{"formula": "Ba(N₃)₂ (barium azide)", "sg": "P2₁/m", "case": "V_N, 2e site (0.78, 0.25, 0.58), in equilibrium with the decomposition products of the host", "xc": "r2SCAN with HSE06 band edges", "remark": "From another starting structure this defect rearranged the whole cell, so a lower form exists, its energies are upper limits, and its levels may be wrong", "charge-state +2 formation energy (EF at the VB maximum) [eV]": -2.15, "charge-state +1 formation energy (EF at the VB maximum) [eV]": -2.89, "charge-state 0 formation energy (EF at the VB maximum) [eV]": 0.53, "charge-state -1 formation energy (EF at the VB maximum) [eV]": 5.25}
{"formula": "orthorhombic dicalcium germanide", "case": "Sm_Ca, Wyckoff 4c, x = 0.15, y = 0.25, z = 0.58, in the chemical potential limit that most favors the defect", "xc": "r2SCAN with HSE06 band edges", "charge-state +1 formation energy (EF at the VB maximum) [eV]": -0.29, "charge-state 0 formation energy (EF at the VB maximum) [eV]": 0.44}
{"formula": "Ag2MgSiTe4", "sg": "I-42m", "case": "Sr on Ag's site, in the growth that favours it most", "xc": "r2SCAN+rVV10 with HSE06 band edges", "remark": "further charges may be stable", "charge-state +1 formation energy (EF at the VB maximum) [eV]": 1.13, "charge-state -1 formation energy (EF at the VB maximum) [eV]": 3.77}
{"formula": "Ag₂In₂TeSe₃", "sg": "C2", "case": "Co_In, at the allowed chemical potentials that minimize its formation energy", "xc": "r2SCAN+rVV10 with HSE06 band edges", "charge-state +2 formation energy (EF at the VB maximum) [eV]": 1.35, "charge-state +1 formation energy (EF at the VB maximum) [eV]": 1.09, "charge-state 0 formation energy (EF at the VB maximum) [eV]": 0.89, "charge-state -1 formation energy (EF at the VB maximum) [eV]": 1.30, "charge-state -2 formation energy (EF at the VB maximum) [eV]": 3.20}
{"formula": "YSbSe₃", "sg": "P2₁/m", "case": "Mg_Y, at the allowed chemical potentials that minimize its formation energy", "xc": "r2SCAN+rVV10 with HSE06 band edges", "charge-state 0 formation energy (EF at the VB maximum) [eV]": 0.63, "charge-state -1 formation energy (EF at the VB maximum) [eV]": 0.67}
{"formula": "HgBeSe₂", "sg": "Pna2₁", "case": "Li_Hg, at the allowed chemical potentials that minimize its formation energy", "xc": "r2SCAN with HSE06 band edges", "remark": "further charges may be stable", "charge-state -1 formation energy (EF at the VB maximum) [eV]": 0.85}
{"formula": "C15H10Cl2O", "sg": "P-1", "case": "H vacancy, site 2i at 0.39 0.85 0.26, in equilibrium with the phases into which the crystal would decompose", "xc": "r2SCAN+rVV10 with HSE06 band edges", "remark": "further charges may be stable", "charge-state +1 formation energy (EF at the VB maximum) [eV]": 1.58, "charge-state 0 formation energy (EF at the VB maximum) [eV]": 2.37, "charge-state -1 formation energy (EF at the VB maximum) [eV]": 5.67}
{"formula": "Rb₂SbB₃O₈", "sg": "P2₁/c", "case": "F_O, 4e site, x = 0.05, y = 0.65, z = 0.71, in the growth limit that most favours the defect", "xc": "r2SCAN with HSE06 band edges", "charge-state +1 formation energy (EF at the VB maximum) [eV]": -2.28, "charge-state 0 formation energy (EF at the VB maximum) [eV]": 1.68, "charge-state -1 formation energy (EF at the VB maximum) [eV]": 5.00}